Computed values

Co3Se4 (Cmmm) was studied in r2SCAN meta-GGA, where its density equals 6.37 g/cm³, its energy above competing phases equals 153 meV/atom, its cohesive energy equals 3.66 eV/atom and its states at Fermi level equals 0.56 per eV per atom. Measurements on Co3Se4 (bornhardtite, Fd-3m) find a density of 6.166 g/cm³ (calculated from X-ray cell).

GaCoSb₂ (Pm, monoclinic) was studied in r2SCAN+rVV10, where its density equals 6.81 g/cm³, its energy above competing phases equals 114 meV/atom, its cohesive energy equals 3.47 eV/atom and its states at Fermi level equals 0.27 per eV per atom.